formula  space group  theory  result
Cs2AgCl  Cmcm  r2SCAN  formation energy -1.09 eV per atom
rhombohedral Sn2Ge3Si3  R3m  LDA  lowest optical phonon at the zone centre (negative if imaginary) 45.19 cm⁻¹
hexagonal Nb2HfN3  P-6m2  MS2  density of states within about 0.4 eV of the Fermi level 0.271 states/eV per atom
rhombohedral NbAu3SeTe3  R3m  PBEsol  mean electron effective mass 0.53 electron masses